First-principles data

harmonic transition-state theory on RPBE//rev-vdW-DF2 run on reaction AlH3(N(CH3)3)* → AlH2(N(CH3)3)* + H* on Mo(110) precovered with 2.9 (CH3)3CN per nm², 1.75 nm² cell (remark: it may split as it lands; may be too fast, as any rise to the separated fragments isn't counted) finished: log10 of the forward rate coefficient in s⁻¹ at 200 °C = 12.0, log10 of the forward rate coefficient in s⁻¹ at 300 °C = 12.2, log10 of the forward rate coefficient in s⁻¹ at 400 °C = 12.4